Relaxed structures from a DFT study of these cases:
- bis(ethylcyclopentadienyl)ruthenium adsorbed on GaN(0001), with OH on three in four of the top Ga atoms and H2O on the rest
- the reaction O-H* + Ru(EtCp)2 → O-Ru(EtCp)* + EtCpH (Ru(EtCp)2 = bis(ethylcyclopentadienyl)ruthenium) on GaN(0001), with OH on three in four of the top Ga atoms and H2O on the rest

They can include metastable forms and reference structures, such as a clean host or a free molecule. Learned potentials proposed many of the starting structures, and made any amorphous part.

A slab (C14Ga48H42N48O12Ru), relaxed in r2SCAN+rVV10 with the first 57 atoms held:
165
Lattice="11.0056 0 0 -5.5028 9.5311 0 0 0 35" pbc="T T F"
H 1.828 0.011 6
H -0.904 1.588 6.001
H 1.827 3.166 6.001
H 7.331 3.188 6
H 4.599 4.765 6.001
H 7.33 6.343 6
H 1.828 6.365 6.001
H -0.904 7.942 6.001
H 1.828 9.52 6.001
N 7.339 0.003 7.021
N 4.586 1.588 6.954
N 10.085 1.588 7.021
N 1.836 3.18 7.021
N 7.339 3.174 7.02
N -0.917 4.766 6.954
N 4.582 4.765 7.021
N -3.667 6.357 7.02
N 1.836 6.351 7.021
N -0.921 7.942 7.021
N 4.586 7.942 6.954
N -3.667 9.528 7.02
Ga 3.708 0.068 7.604
Ga 0.917 1.588 7.64
Ga 6.341 1.589 7.604
Ga 3.708 3.109 7.604
Ga -1.795 3.245 7.604
Ga 0.839 4.766 7.604
Ga 6.42 4.765 7.64
Ga -1.795 6.286 7.604
Ga 3.708 6.422 7.604
Ga 0.917 7.942 7.64
Ga 6.342 7.943 7.604
Ga 3.708 9.463 7.604
N 3.668 0 9.56
N 9.171 0 9.56
N 0.917 1.588 9.56
N 6.42 1.588 9.56
N -1.834 3.177 9.56
N 3.668 3.177 9.56
N 0.917 4.766 9.56
N 6.42 4.766 9.56
N -1.834 6.354 9.56
N 3.668 6.354 9.56
N -4.586 7.943 9.56
N 0.917 7.943 9.56
Ga 1.834 0 10.198
Ga 7.337 0 10.198
Ga -0.917 1.588 10.198
Ga 4.586 1.588 10.198
Ga 1.834 3.177 10.198
Ga 7.337 3.177 10.198
Ga -0.917 4.766 10.198
Ga 4.586 4.766 10.198
Ga -3.668 6.354 10.198
Ga 1.834 6.354 10.198
Ga -0.917 7.943 10.198
Ga 4.586 7.943 10.198
N -0.913 1.603 12.132
N 1.836 3.172 12.144
N 7.335 3.163 12.143
N -0.916 4.775 12.142
N 4.586 4.77 12.142
N 7.34 6.341 12.135
N 1.829 6.355 12.142
N -0.914 7.942 12.144
N 4.585 7.954 12.135
N -3.668 9.527 12.131
N 1.825 9.526 12.149
N 4.588 1.59 12.153
Ga 9.17 0.022 12.77
Ga 0.917 1.577 12.782
Ga 6.418 1.581 12.821
Ga -1.833 3.191 12.793
Ga 3.672 3.179 12.784
Ga 0.914 4.763 12.789
Ga 6.427 4.752 12.782
Ga -1.835 6.357 12.804
Ga 3.664 6.368 12.766
Ga -4.579 7.932 12.768
Ga 0.913 7.936 12.814
Ga -1.837 9.528 12.79
N 9.184 0.042 14.703
N 0.927 1.569 14.716
N -1.835 3.206 14.725
N 6.42 4.734 14.715
N 0.922 4.751 14.737
N -1.849 6.359 14.749
N 3.676 6.387 14.712
N 6.425 7.92 14.701
N -1.848 9.529 14.723
N 6.411 1.563 14.793
N 3.673 3.199 14.751
N 0.914 7.917 14.765
Ga 1.827 3.161 15.304
Ga 4.599 4.793 15.286
Ga 4.599 7.981 15.268
Ga -0.906 1.63 15.368
Ga 4.56 1.576 15.385
Ga 7.349 3.161 15.403
Ga -0.921 4.78 15.408
Ga 1.847 6.334 15.393
Ga 7.323 6.336 15.375
Ga -0.936 7.947 15.4
Ga -3.673 9.508 15.375
Ga 1.859 9.5 15.39
O 4.217 1.658 17.202
O -0.667 1.86 17.177
O 1.923 2.867 17.227
O 7.602 3.26 17.213
O -0.753 5.123 17.204
O 4.626 5.07 17.205
O 2.198 6.125 17.192
O 6.97 6.256 17.191
O -1.023 8.201 17.213
O 4.663 8.233 17.188
O 2.263 9.325 17.179
O -3.967 9.396 17.199
H 2.775 2.32 17.394
H 3.767 5.542 17.436
H 5.455 5.631 17.39
H 3.825 8.744 17.414
H 5.513 8.753 17.389
H 1.126 2.348 17.499
H 4.251 0.762 17.577
H 9.486 2.079 17.584
H 7.48 5.52 17.566
H 1.442 5.703 17.624
H -3.341 8.76 17.578
H -0.824 4.319 17.73
H -0.957 7.355 17.677
H 1.601 8.804 17.651
H 6.943 2.81 17.755
H 6.172 0.983 18.717
H 8.748 3.627 19.273
H 4.75 3.101 19.573
H 2.972 1.324 19.737
H -3.155 5.877 19.738
C 6.213 0.786 19.776
H -0.713 1.478 19.822
H 6.478 4.761 19.784
H 2.08 8.542 19.921
H 2.376 2.894 20.295
C 8.938 3.213 20.252
C 7.025 5.515 20.356
C 1.449 9.271 20.409
C 3.088 2.093 20.505
C 9.743 2.067 20.541
C 4.525 2.623 20.531
H 6.357 6.358 20.533
C 5.515 1.53 20.78
Ru 7.68 1.656 21.136
H 4.618 3.393 21.303
H 2.819 1.644 21.463
C 8.384 3.706 21.478
C 7.545 4.933 21.662
C 1.212 9.361 21.815
C 5.834 0.933 22.041
C 9.692 1.844 21.951
H -2.861 5.692 22.179
H 6.712 4.698 22.332
H 10.197 1.055 22.486
C 8.854 2.848 22.524
H 1.626 8.712 22.571
H 5.463 1.259 23.002
H 8.62 2.956 23.573

A slab (Ga48H24N48O12), relaxed in r2SCAN+rVV10 with the first 57 atoms held:
132
Lattice="11.0056 0 0 -5.5028 9.5311 0 0 0 35" pbc="T T F"
H 1.828 0.011 6
H -0.904 1.588 6.001
H 1.827 3.166 6.001
H 7.331 3.188 6
H 4.599 4.765 6.001
H 7.33 6.343 6
H 1.828 6.365 6.001
H -0.904 7.942 6.001
H 1.828 9.52 6.001
N 7.339 0.003 7.021
N 4.586 1.588 6.954
N 10.085 1.588 7.021
N 1.836 3.18 7.021
N 7.339 3.174 7.02
N -0.917 4.766 6.954
N 4.582 4.765 7.021
N -3.667 6.357 7.02
N 1.836 6.351 7.021
N -0.921 7.942 7.021
N 4.586 7.942 6.954
N -3.667 9.528 7.02
Ga 3.708 0.068 7.604
Ga 0.917 1.588 7.64
Ga 6.341 1.589 7.604
Ga 3.708 3.109 7.604
Ga -1.795 3.245 7.604
Ga 0.839 4.766 7.604
Ga 6.42 4.765 7.64
Ga -1.795 6.286 7.604
Ga 3.708 6.422 7.604
Ga 0.917 7.942 7.64
Ga 6.342 7.943 7.604
Ga 3.708 9.463 7.604
N 3.668 0 9.56
N 9.171 0 9.56
N 0.917 1.588 9.56
N 6.42 1.588 9.56
N -1.834 3.177 9.56
N 3.668 3.177 9.56
N 0.917 4.766 9.56
N 6.42 4.766 9.56
N -1.834 6.354 9.56
N 3.668 6.354 9.56
N -4.586 7.943 9.56
N 0.917 7.943 9.56
Ga 1.834 0 10.198
Ga 7.337 0 10.198
Ga -0.917 1.588 10.198
Ga 4.586 1.588 10.198
Ga 1.834 3.177 10.198
Ga 7.337 3.177 10.198
Ga -0.917 4.766 10.198
Ga 4.586 4.766 10.198
Ga -3.668 6.354 10.198
Ga 1.834 6.354 10.198
Ga -0.917 7.943 10.198
Ga 4.586 7.943 10.198
N -0.913 1.602 12.132
N 1.836 3.172 12.143
N 7.336 3.163 12.144
N -0.917 4.774 12.142
N 4.586 4.769 12.142
N 7.339 6.341 12.133
N 1.828 6.356 12.142
N -0.913 7.942 12.145
N 4.585 7.955 12.136
N -3.667 9.526 12.131
N 1.824 9.527 12.149
N 4.589 1.591 12.154
Ga 9.168 0.021 12.772
Ga 0.918 1.576 12.78
Ga 6.418 1.582 12.824
Ga -1.831 3.19 12.792
Ga 3.67 3.178 12.786
Ga 0.914 4.764 12.788
Ga 6.427 4.753 12.782
Ga -1.837 6.358 12.803
Ga 3.664 6.368 12.764
Ga -4.579 7.931 12.767
Ga 0.914 7.938 12.817
Ga -1.835 9.528 12.79
N 9.179 0.04 14.706
N 0.929 1.567 14.712
N -1.83 3.202 14.728
N 6.42 4.735 14.715
N 0.921 4.753 14.735
N -1.851 6.36 14.746
N 3.676 6.388 14.709
N 6.424 7.919 14.7
N -1.845 9.529 14.724
N 6.413 1.57 14.797
N 3.67 3.198 14.753
N 0.917 7.922 14.769
Ga 1.824 3.162 15.306
Ga 4.597 4.792 15.284
Ga 4.598 7.981 15.265
Ga -0.902 1.623 15.366
Ga 4.562 1.579 15.392
Ga 7.355 3.166 15.399
Ga -0.918 4.78 15.403
Ga 1.848 6.336 15.389
Ga 7.32 6.338 15.381
Ga -0.936 7.946 15.399
Ga -3.67 9.508 15.372
Ga 1.857 9.506 15.404
O 4.23 1.657 17.21
O -0.637 1.802 17.173
O 1.909 2.854 17.225
O 7.61 3.3 17.218
O -0.708 5.088 17.2
O 4.597 5.068 17.201
O 2.185 6.098 17.187
O 6.973 6.233 17.198
O -1.013 8.176 17.216
O 4.666 8.231 17.187
O -3.96 9.372 17.193
O 2.244 9.374 17.202
H 2.75 2.301 17.398
H 3.723 5.527 17.421
H 5.408 5.64 17.396
H 5.523 8.743 17.386
H 3.844 8.751 17.426
H 1.094 2.349 17.482
H 7.411 5.431 17.528
H 4.283 0.763 17.584
H 9.543 2.071 17.6
H 1.437 5.647 17.605
H -0.963 7.311 17.648
H -3.323 8.745 17.569
H 6.919 2.859 17.726
H -1.173 4.435 17.735
H 1.563 8.889 17.684

A slab (Ga48H24N48O12), relaxed in r2SCAN+rVV10 with the first 57 atoms held:
132
Lattice="11.0056 0 0 -5.5028 9.5311 0 0 0 35" pbc="T T F"
H 1.828 0.011 6
H -0.904 1.588 6.001
H 1.827 3.166 6.001
H 7.331 3.188 6
H 4.599 4.765 6.001
H 7.33 6.343 6
H 1.828 6.365 6.001
H -0.904 7.942 6.001
H 1.828 9.52 6.001
N 7.339 0.003 7.021
N 4.586 1.588 6.954
N 10.085 1.588 7.021
N 1.836 3.18 7.021
N 7.339 3.174 7.02
N -0.917 4.766 6.954
N 4.582 4.765 7.021
N -3.667 6.357 7.02
N 1.836 6.351 7.021
N -0.921 7.942 7.021
N 4.586 7.942 6.954
N -3.667 9.528 7.02
Ga 3.708 0.068 7.604
Ga 0.917 1.588 7.64
Ga 6.341 1.589 7.604
Ga 3.708 3.109 7.604
Ga -1.795 3.245 7.604
Ga 0.839 4.766 7.604
Ga 6.42 4.765 7.64
Ga -1.795 6.286 7.604
Ga 3.708 6.422 7.604
Ga 0.917 7.942 7.64
Ga 6.342 7.943 7.604
Ga 3.708 9.463 7.604
N 3.668 0 9.56
N 9.171 0 9.56
N 0.917 1.588 9.56
N 6.42 1.588 9.56
N -1.834 3.177 9.56
N 3.668 3.177 9.56
N 0.917 4.766 9.56
N 6.42 4.766 9.56
N -1.834 6.354 9.56
N 3.668 6.354 9.56
N -4.586 7.943 9.56
N 0.917 7.943 9.56
Ga 1.834 0 10.198
Ga 7.337 0 10.198
Ga -0.917 1.588 10.198
Ga 4.586 1.588 10.198
Ga 1.834 3.177 10.198
Ga 7.337 3.177 10.198
Ga -0.917 4.766 10.198
Ga 4.586 4.766 10.198
Ga -3.668 6.354 10.198
Ga 1.834 6.354 10.198
Ga -0.917 7.943 10.198
Ga 4.586 7.943 10.198
N -0.913 1.602 12.132
N 1.836 3.172 12.144
N 7.335 3.163 12.143
N -0.916 4.775 12.141
N 4.587 4.769 12.142
N 7.34 6.341 12.134
N 1.828 6.355 12.142
N -0.913 7.942 12.145
N 4.585 7.955 12.136
N -3.668 9.526 12.132
N 1.825 9.527 12.149
N 4.588 1.59 12.153
Ga 9.168 0.021 12.772
Ga 0.917 1.577 12.78
Ga 6.418 1.581 12.821
Ga -1.833 3.191 12.791
Ga 3.672 3.178 12.785
Ga 0.914 4.763 12.789
Ga 6.428 4.753 12.783
Ga -1.836 6.358 12.802
Ga 3.665 6.368 12.765
Ga -4.579 7.931 12.768
Ga 0.914 7.938 12.816
Ga -1.836 9.528 12.791
N 9.18 0.041 14.706
N 0.927 1.568 14.714
N -1.833 3.204 14.724
N 6.423 4.736 14.716
N 0.921 4.751 14.737
N -1.849 6.361 14.746
N 3.676 6.387 14.71
N 6.424 7.918 14.702
N -1.846 9.53 14.725
N 6.412 1.566 14.791
N 3.673 3.198 14.752
N 0.918 7.921 14.768
Ga 1.827 3.161 15.304
Ga 4.6 4.793 15.283
Ga 4.597 7.981 15.266
Ga -0.904 1.628 15.365
Ga 4.563 1.577 15.389
Ga 7.353 3.161 15.402
Ga -0.922 4.78 15.402
Ga 1.848 6.335 15.391
Ga 7.325 6.336 15.381
Ga -0.934 7.947 15.399
Ga -3.673 9.508 15.372
Ga 1.857 9.506 15.402
O 4.239 1.661 17.21
O -0.662 1.847 17.173
O 1.924 2.851 17.225
O 7.587 3.235 17.219
O -0.77 5.109 17.202
O 4.628 5.07 17.199
O 2.2 6.109 17.186
O 6.983 6.249 17.201
O -1.008 8.174 17.217
O 4.655 8.234 17.187
O -3.968 9.391 17.194
O 2.244 9.365 17.2
H 2.776 2.307 17.393
H 3.768 5.539 17.433
H 5.455 5.628 17.391
H 3.821 8.745 17.42
H 5.504 8.755 17.388
H 1.123 2.333 17.49
H 4.288 0.767 17.586
H 9.494 2.07 17.582
H 7.495 5.511 17.567
H 1.447 5.682 17.62
H -3.343 8.757 17.575
H 6.871 2.806 17.701
H -0.992 4.331 17.724
H -0.977 7.309 17.651
H 1.567 8.87 17.677

A slab (C14Ga48H42N48O12Ru), relaxed in r2SCAN+rVV10 with the first 57 atoms held:
165
Lattice="11.0056 0 0 -5.5028 9.5311 0 0 0 35" pbc="T T F"
H 1.828 0.011 6
H -0.904 1.588 6.001
H 1.827 3.166 6.001
H 7.331 3.188 6
H 4.599 4.765 6.001
H 7.33 6.343 6
H 1.828 6.365 6.001
H -0.904 7.942 6.001
H 1.828 9.52 6.001
N 7.339 0.003 7.021
N 4.586 1.588 6.954
N 10.085 1.588 7.021
N 1.836 3.18 7.021
N 7.339 3.174 7.02
N -0.917 4.766 6.954
N 4.582 4.765 7.021
N -3.667 6.357 7.02
N 1.836 6.351 7.021
N -0.921 7.942 7.021
N 4.586 7.942 6.954
N -3.667 9.528 7.02
Ga 3.708 0.068 7.604
Ga 0.917 1.588 7.64
Ga 6.341 1.589 7.604
Ga 3.708 3.109 7.604
Ga -1.795 3.245 7.604
Ga 0.839 4.766 7.604
Ga 6.42 4.765 7.64
Ga -1.795 6.286 7.604
Ga 3.708 6.422 7.604
Ga 0.917 7.942 7.64
Ga 6.342 7.943 7.604
Ga 3.708 9.463 7.604
N 3.668 0 9.56
N 9.171 0 9.56
N 0.917 1.588 9.56
N 6.42 1.588 9.56
N -1.834 3.177 9.56
N 3.668 3.177 9.56
N 0.917 4.766 9.56
N 6.42 4.766 9.56
N -1.834 6.354 9.56
N 3.668 6.354 9.56
N -4.586 7.943 9.56
N 0.917 7.943 9.56
Ga 1.834 0 10.198
Ga 7.337 0 10.198
Ga -0.917 1.588 10.198
Ga 4.586 1.588 10.198
Ga 1.834 3.177 10.198
Ga 7.337 3.177 10.198
Ga -0.917 4.766 10.198
Ga 4.586 4.766 10.198
Ga -3.668 6.354 10.198
Ga 1.834 6.354 10.198
Ga -0.917 7.943 10.198
Ga 4.586 7.943 10.198
N -0.914 1.597 12.134
N 1.837 3.174 12.144
N 7.339 3.164 12.144
N -0.916 4.77 12.138
N 4.585 4.772 12.142
N 7.336 6.339 12.129
N 1.828 6.361 12.146
N -0.91 7.94 12.144
N 4.583 7.956 12.132
N -3.667 9.525 12.132
N 4.592 1.595 12.152
N 1.824 9.527 12.156
Ga 9.168 0.015 12.789
Ga 0.916 1.579 12.77
Ga 6.422 1.585 12.827
Ga -1.829 3.187 12.793
Ga 3.673 3.182 12.785
Ga 0.913 4.767 12.785
Ga 6.426 4.751 12.782
Ga -1.84 6.353 12.791
Ga 3.668 6.374 12.775
Ga 0.914 7.94 12.83
Ga 6.418 7.926 12.764
Ga -1.829 9.529 12.773
N 3.666 0.002 14.709
N 9.173 0.037 14.719
N 0.934 1.566 14.711
N -1.822 3.195 14.728
N 6.42 4.732 14.715
N 0.918 4.754 14.729
N -1.855 6.35 14.725
N 3.68 6.396 14.712
N 6.424 7.916 14.693
N 6.411 1.581 14.799
N 3.672 3.203 14.754
N 0.904 7.925 14.798
Ga 1.828 3.171 15.302
Ga 4.598 4.802 15.289
Ga -3.667 9.5 15.277
Ga -0.904 1.61 15.371
Ga 4.563 1.586 15.386
Ga 7.362 3.168 15.405
Ga -0.916 4.78 15.397
Ga 1.854 6.333 15.387
Ga 7.321 6.333 15.375
Ga -0.955 7.935 15.386
Ga 4.597 7.987 15.354
Ga 1.852 9.514 15.431
O 7.746 0.005 17.207
O 4.192 1.606 17.197
O -0.541 1.853 17.167
O 1.858 2.885 17.22
O 7.698 3.395 17.206
O -0.706 5.111 17.194
O 4.596 5.069 17.208
O 2.198 6.051 17.171
O 7.015 6.22 17.195
O -1.289 8.118 17.197
O 4.855 8.211 17.171
O -3.812 9.255 17.203
H 2.658 2.309 17.423
H 0.98 2.429 17.431
H 3.705 5.513 17.413
H 5.379 5.668 17.408
H -4.735 8.804 17.365
H 7.384 5.364 17.48
H -3.072 8.653 17.467
H 4.117 8.751 17.507
H 4.256 0.707 17.557
H 9.694 2.256 17.59
H 1.455 5.621 17.619
H -1.192 7.239 17.597
H -1.345 4.612 17.717
H 7.124 2.903 17.805
H 1.609 9.183 17.842
H 5.942 1.437 18.992
H 3.084 7.397 19.075
H 8.639 1.471 19.171
H 0.41 7.248 19.232
H 3.616 1.431 19.649
H 5.379 7.547 19.715
C 6.523 1.457 19.904
C 7.952 1.503 20.001
C 2.512 7.405 19.99
C 1.087 7.325 20.07
H -1.587 9.36 20.335
H 5.086 9.144 20.397
C 3.604 0.85 20.573
C 5.398 8.125 20.641
H 2.574 0.824 20.933
Ru 1.744 9.213 20.949
H -4.574 8.154 20.989
C 5.978 1.449 21.23
C 3.039 7.489 21.317
C 8.297 1.536 21.386
C 0.72 7.357 21.45
C 4.531 1.468 21.613
C 4.486 7.52 21.702
H 9.297 1.577 21.79
H 4.228 2.508 21.788
H -0.284 7.305 21.844
H 4.811 6.493 21.911
C 7.084 1.496 22.139
C 1.923 7.458 22.216
H 4.419 0.953 22.571
H 4.586 8.068 22.643
H 7.004 1.504 23.216
H 1.987 7.502 23.293
